Simulation summary

Crystal	Space group	Case	experiment	Method	Remark	Result
tetragonal Mg$_{5}$Rh$_{4}$Au (101) surface	P4/mmm, no. 123	top layer MgRh, then MgRh and MgAu	-	r²SCAN	-	out-of-plane displacement of outer magnesium atoms (positive away from the slab centre) 0.00 Å; out-of-plane displacement of outer rhodium atoms (positive away from the slab centre) -0.32 Å
monoclinic Bi$_{6}$HfO$_{8}$(PO$_{4}$)$_{2}$	C2, no. 5	substitutional iron impurity at the hafnium site	-	r2SCAN with HSE06 band edges	further charges may be stable	unpaired electron count at charge 0 4; unpaired electron count at charge -1 5; unpaired electron count at charge -2 4
monoclinic NaErO$_{2}$	C2/c, no. 15	oxygen self-interstitial	-	r2SCAN with HSE06 band edges	4f levels left out	charge-state transition level (0/+) referenced to the VBM 0.73 eV; donor ionization energy (0/+) 5.14 eV; acceptor ionization energy (-/0) 3.38 eV; charge-state transition level (-/0) under the CBM 2.49 eV; charge-state transition level (2-/-) referenced to the VBM 3.60 eV; charge-state transition level (2-/-) under the CBM 2.27 eV
tetragonal FePdTeO$_{6}$ (100) surface	P4$_{2}$nm, no. 102	top layer O, then 2 O	-	r²SCAN	-	site-projected magnetic moment of the outermost Fe atoms 3.52 Bohr magnetons; site-projected magnetic moment of the outermost Pd atoms 0.39 Bohr magnetons
orthorhombic Er$_{6}$CoTe$_{2}$	Amm2, no. 38	-	-	r2SCAN+rVV10	-	formation energy from the elements -0.7 eV per atom
monoclinic BaCaAg (100) surface	P2$_{1}$/c, no. 14	top layer Ba, then Ag	-	r²SCAN	-	out-of-plane displacement of outer barium atoms (positive away from the slab centre) 0.10 Å
monoclinic MnSe$_{2}$O$_{5}$ (11$\bar{1}$) surface	C2/c, no. 15	top layer O, then Se	-	r2SCAN+U	-	site-projected magnetic moment of the outermost Mn atoms 4.16 Bohr magnetons
tetragonal HfSiO$_{4}$ (hafnium orthosilicate)	I4$_{1}$/amd, no. 141	silver diffusing interstitially, zircon-type, q = +1	-	HSE06	-	energy barrier for migration along [0 0 1] 0.03 eV
alpha-quartz GeO2	P3121	vacancy of Ge next to interstitial H	-	HSE06	v_Ge–H_i can rearrange into a lower defect	M$_{tot}$ (q = 0) 1 Bohr magnetons; M$_{tot}$ (q = -1) 0 Bohr magnetons
alpha-aluminium oxide	R$\bar{3}$c, no. 167	substitutional boron impurity at the oxygen site, defect formation energy minimized over growth conditions	-	r2SCAN with HSE06 band edges	further charges may be stable	charge-state -3 formation energy (E$_{F}$ at the VB maximum) 25.49 eV
cubic Pr$_{3}$InO (111) surface	Pm$\bar{3}$m, no. 221	top layer O, then Pr$_{3}$In	-	r²SCAN	-	work function Φ 3.8 eV
2H-copper scandium oxide	P6$_{3}$/mmc, no. 194	substitutional carbon impurity at the oxygen site	-	r2SCAN with HSE06 band edges	further charges may be stable	unpaired electron count at charge 0 2; unpaired electron count at charge -1 1; unpaired electron count at charge -2 0.00
rhombohedral Ag$_{2}$Nb$_{4}$O$_{11}$ (01$\bar{1}$2) surface	R$\bar{3}$c, no. 167	top layer 0.5 O (out of AgO), then half a plane of NbO, AgO$_{0.5}$ (out of AgO) and O, from the bulk band edges	-	r²SCAN	-	electron affinity χ 5.4 eV
GaN (gallium(III) nitride)	-	substitutional zinc impurity at the gallium site adjacent to a substitutional beryllium impurity at the gallium site	-	HSE06	-	E$_{b}$ for (Be$_\text{Ga}$–Zn$_\text{Ga}$)$^{-}$ from Be$_\text{Ga}^{0}$ + Zn$_\text{Ga}^{-}$ (energy cost of separating the pair) 0.19 eV; E$_{b}$ for (Be$_\text{Ga}$–Zn$_\text{Ga}$)$^{2-}$ from Be$_\text{Ga}^{-}$ + Zn$_\text{Ga}^{-}$ (energy cost of separating the pair) -0.45 eV
orthorhombic MgZnS$_{2}$ (110) surface	Pna2$_{1}$, no. 33	top layer MgS, then ZnS, from the bulk band edges	-	HSE06	-	electron affinity χ 2.9 eV
Mg4P6N12S	I-43m	Li on Mg's site	-	DD-RSH-CAM	-	acceptor ionization energy (-/0) 1.88 eV; charge-state transition level (-/0) under the CBM 5.68 eV
monoclinic Ge$_{7}$Si$_{9}$	Pm, no. 6	substitutional indium impurity at the germanium site, 1a site at x = 0.63, y = 0, z = 0.63, growth conditions giving the lowest defect formation energy	-	r2SCAN with HSE06 band edges	-	charge-state 0 formation energy (E$_{F}$ at the VB maximum) 1.30 eV; charge-state -1 formation energy (E$_{F}$ at the VB maximum) 1.32 eV
triclinic La$_{2}$W$_{2}$O$_{9}$	-	lanthanum self-interstitial	-	DD-RSH-CAM	-	charge-state transition level (2+/3+) referenced to the VBM 3.92 eV; charge-state transition level (2+/3+) under the CBM 1.68 eV
rhombohedral Sr$_{2}$O(CN$_{2}$)	R$\bar{3}$m, no. 166	strontium self-interstitial	-	r2SCAN with HSE06 band edges	further charges may be stable	charge-state transition level (+/2+) referenced to the VBM 2.85 eV; charge-state transition level (+/2+) under the CBM 2.07 eV; charge-state transition level (0/+) referenced to the VBM 3.41 eV; donor ionization energy (0/+) 1.51 eV
alpha-TeO2	P41212	Sn on Te's site	-	DD-RSH-CAM	further charges may be stable	charge-state transition level (2-/0) referenced to the VBM 2.76 eV; charge-state transition level (2-/0) under the CBM 2.18 eV
SrNi3Ge2	P63/mmc	(10-11) surface, ending in half a plane of Ni over Ge	-	r²SCAN	-	specific surface energy 1.5 J/m2
trigonal Li$_{4}$P$_{2}$S$_{6}$ (lithium hexathiohypodiphosphate)	P$\bar{3}$m1, no. 164	missing lithium atom, Wyckoff position 6h (0.33, 0, 0.5)	-	r2SCAN with HSE06 band edges	further charges may be stable	unpaired electron count at charge 0 1; unpaired electron count at charge -1 0.00
X2-yttrium monosilicate	C2/c, no. 15	substitutional zirconium impurity at the yttrium site, 8f site at (0.14, 0.12, 0.84)	-	r2SCAN with HSE06 band edges	-	charge-state transition level (0/+) referenced to the VBM 5.41 eV; donor ionization energy (0/+) 1.10 eV; acceptor ionization energy (-/0) 6.09 eV; charge-state transition level (-/0) under the CBM 0.42 eV
AgPO3	P21/c	Ag vacancy	-	r2SCAN with HSE06 band edges	further charges may be stable	unpaired electron count at charge 0 1; unpaired electron count at charge -1 0.00
Rh7Bi4S4	C2/m	-	-	r²SCAN	-	nearest-neighbour Rh–S distance 2.32 Å; nearest-neighbour Rh–Bi distance 2.65 Å
monoclinic RuPSe (010) surface	P2$_{1}$/c, no. 14	top layer PSe, then Ru, from the bulk band edges	-	HSE06	-	electron affinity χ 4.5 eV
B20 PtGa (100) surface	-	top layer PtGa, then PtGa	-	r²SCAN	-	work function Φ 4.6 eV
cubic Tl$_{7}$Ag$_{36}$Te$_{22}$	Fm$\bar{3}$m, no. 225	-	-	r2SCAN+rVV10	-	theoretical band gap with SOC 0.00 eV
triclinic Ba$_{3}$Mo$_{2}$O$_{2}$(PO$_{4}$)$_{4}$	P$\bar{1}$, no. 2	-	-	r2SCAN+U	-	theoretical bandgap 2.3 eV
tetragonal BaSi$_{2}$P$_{2}$	P4$_{2}$mc, no. 105	missing silicon atom, 4e site at (0.17, 0.5, 0.61), most favorable growth conditions for the defect	-	r2SCAN with HSE06 band edges	further charges may be stable	charge-state +3 formation energy (E$_{F}$ at the VB maximum) 2.58 eV; charge-state +2 formation energy (E$_{F}$ at the VB maximum) 1.80 eV; charge-state +1 formation energy (E$_{F}$ at the VB maximum) 1.94 eV; charge-state 0 formation energy (E$_{F}$ at the VB maximum) 2.40 eV; charge-state -2 formation energy (E$_{F}$ at the VB maximum) 4.75 eV
wurtzite cadmium(II) telluride	-	substitutional antimony impurity at the tellurium site	CdTe (F-43m): defect level above the valence band 103 meV (single crystal, for Sb, acceptor, Te site, (0/-), temperature-dependent Hall)	r2SCAN+rVV10 with HSE06 band edges	further charges may be stable	acceptor ionization energy (-/0) 0.48 eV; charge-state transition level (-/0) under the CBM 1.14 eV
monoclinic C$_{4}$H$_{16}$I$_{4}$N$_{2}$O$_{2}$Pb (010) surface	P2$_{1}$/c, no. 14	top layer H, then HI, from the bulk band edges	-	HSE06	-	electron affinity χ 3.3 eV